compound, functional, remark, result
cubic cobalt monosilicide (110)/orthorhombic lanthanum yttrium oxide (001) interface, r2SCAN+rVV10, -, shortest distance across 1.73 Å; interface dipole 2.58 eV
Fd-3m TiW(100) [bcc (100)] on Cmc21 Mg2PN3(100), r2SCAN+rVV10, -, shortest distance across 2.05 Å; interface dipole 2.18 eV
I-42d ZnGeP2(110) on I-42d CuInS2(110), HSE06 hybrid DFT, not checked against measurements, valence offset (film less substrate) 0.13 eV; conduction offset (film less substrate) 0.80 eV
"crystalline W3Ti gate electrode on a-HfO2, with 4.5 interfacial O atoms per nm²", r2SCAN meta-GGA, a learned potential made the glass, work function of the parted electrode 5.238 eV; unrelaxed work of separation 3.468 J/m²
a-SiO2/largely crystalline HfO2 stack with a dipole layer of 75% Dy/25% Ge oxide, r2SCAN meta-GGA, a learned potential made the glass, threshold shift -0.312 V; added thickness 2.558 Å; energy per cation from its crystalline oxide -0.002 eV
Fm-3m KH(100) on Pmc21 AlInN2(100) [wurtzite (11-20)], r2SCAN+rVV10 with HSE06 band edges, -, valence offset (film less substrate) -2.67 eV; conduction offset (film less substrate) -0.68 eV
"F-43m GaP(110) on F-43m SiGe(110), fit 2", r2SCAN+rVV10, -, work of separation 1.81 J/m²; shortest distance across 2.30 Å; interface dipole -0.13 eV
In0.25Al0.3125Ga0.4375As/InP on InP(001), HSE06 + SOC, -, electron barrier from the first layer into the second -0.105 eV; hole barrier from the first layer into the second 0.380 eV; calculated first layer's gap 1.110 eV; calculated second layer's gap 1.384 eV
tetragonal tin dioxide (100)/orthorhombic dicalcium stannide (100) interface, r2SCAN+rVV10, -, work of separation 2.71 J/m²; shortest distance across 2.10 Å; interface dipole 3.76 eV
ruthenium(0001) deposited on brookite-structured titanium dioxide (110), r2SCAN+rVV10, this method failed a lab check: a work of adhesion's change between two substrates, work of separation 1.46 J/m²; work of adhesion (at most twice the metal's surface energy) 1.46 J/m²; contact angle 123 degrees
hexagonal nickel arsenide (10-11)/tetragonal MnPd(110) interface, r2SCAN+rVV10, -, work of separation 2.86 J/m²; shortest distance across 2.47 Å; contact potential 0.56 eV
cubic TiIr3(111)/rhombohedral strontium orthovanadate (0001) interface, r2SCAN+rVV10, this method failed a lab check: work of separation, work of separation 1.19 J/m²